Simulation summary

crystal & symmetry & system & theory & remark & defect formation energy [eV] \\
\hline
Ca2CoIn8 intermetallic & P4/mmm, tetragonal & point defect V_{Ca}^0, 33-atom cell, from the pure elements & LDA & doubtful: it includes the strain energy of another functional's geometry & 2.43 \\